At the HSE06-D3(BJ)//r²SCAN+rVV10 with a ωB97M-V cluster correction level, the etch step (*O)3SiH + HCl(g) → (*O)3SiCl + H2(g) (HCl replacing H) on α-cristobalite SiO2(101) with 4.9 Si-H per nm² (1.63 nm² surface cell) (remark: not checked against measurements) shows an adsorption energy ΔE_ads of the unreacted species (more negative = more strongly bound) of -0.23 eV, an E(separated products) − E(separated reactants) of -0.92 eV, an E(adsorbed products) − E(separated reactants) of -0.99 eV and an E_des of the gaseous product of 0.08 eV.
According to HSE06-D3(BJ)//r²SCAN+rVV10 with a ωB97M-V cluster correction, the reaction Ga(CH3)3(g) → Ga(CH3)2* + CH3* (dissociative adsorption) at two bonded surface atoms (bare Si and bare Si) on H-terminated Si(110) except at the reaction site (1.25 nm² surface cell) (remark: not checked against measurements) has an E_ads of the unreacted molecule (negative = bound) of -0.71 eV and an energy change on going from the separated reactants to the product of -2.92 eV.